First-principles data

2H-WS2 (P63/mmc) with Cl on 1.56% of the S sites (5.7×10²⁰ cm⁻³), bulk layered crystal, periodic array of neutral dopants, at the undoped r2SCAN+rVV10 lattice, site symmetry m
functional: r2SCAN+rVV10
remark: not checked against measurements; another form is close in energy, and other methods may prefer it
mean Δa/a_0 (free cell): 0.053 %
c-axis strain ε_c for an unconstrained cell: 0.115 %
strain normal to the c axis if the cell were allowed to relax: 0.022 %
linear lattice dilation per unit dopant density: 0.93 Å3
calculated change in E_g due only to the lattice strain from the dopants: 0.006 eV

GaAlAs2:Mg (P-4m2, 12.5% of Ga sites, [Mg] = 1.4×10²¹ cm⁻³), ordered alloy, neutral dopants in a periodic supercell, undoped r2SCAN lattice parameters
functional: r2SCAN
remark: not checked against measurements
mean Δa/a_0 (free cell): 0.316 %
c-axis strain ε_c for an unconstrained cell: 0.315 %
strain normal to the c axis if the cell were allowed to relax: 0.317 %
linear lattice dilation per unit dopant density: 2.31 Å3
calculated change in E_g due only to the lattice strain from the dopants: -0.030 eV

Zn2SnO4 (P4122) with W replacing 6.25% of the Zn atoms, i.e. 1.5×10²¹ W atoms per cm³, neutral dopants in a periodic cell, adjacent to 6 O, pure-host r2SCAN lattice, point group 2 at the site
functional: r2SCAN
remark: not checked against measurements
mean Δa/a_0 (free cell): 0.565 %
c-axis strain ε_c for an unconstrained cell: 0.599 %
strain normal to the c axis if the cell were allowed to relax: 0.548 %
linear lattice dilation per unit dopant density: 3.66 Å3
calculated change in E_g due only to the lattice strain from the dopants: -0.071 eV